PdCu2Ir2 in C2/m was studied in AM05 (remark: doubtful: it includes the strain energy of another functional's geometry), where its energy relative to the composition-weighted average of Ir2Pd3 and Ir2Cu3 in their R-3m forms equals -38.96 meV atom⁻¹.